At the optB88-vdW//rev-vdW-DF2 level, the fragmentation of surface-bound Co(CH3NC(CH2)NCH3) into adsorbed atomic cobalt and adsorbed CH3NC(CH2)NCH3 on the silicon-terminated CoSi2(111) facet (remark: this method puts whole depositions too far uphill) shows a reaction energy (each species adsorbed separately) of -0.30 eV.
At the r²SCAN+rVV10//rev-vdW-DF2 level, the dissociation step *CHCCCHO → *CCCHO + *CH on the (110) facet of Mo (remark: not checked against measurements) shows a reaction energy (each species adsorbed separately) of -0.51 eV.